Calculated properties

- baddeleyite-type HfO2, S_O–O_i pair: HSE06 hybrid DFT (remark: S_O–O_i(+4) has rearranged away from the named sites) magnetic moment (q = +4) 0 μ_B